Calculated properties

Compound	Symmetry	Theory	Vibrational Helmholtz energy A_vib at 50 K [meV/atom]	Vibrational Helmholtz energy A_vib at 100 K [meV/atom]	Vibrational Helmholtz energy A_vib at 200 K [meV/atom]	Vibrational Helmholtz energy A_vib at 298 K [meV/atom]	Vibrational Helmholtz energy A_vib at 600 K [meV/atom]	Vibrational Helmholtz energy A_vib at 1000 K [meV/atom]
Ba3SrIr2O9	C2/c, monoclinic	r²SCAN	51	48	32	8	-104	-311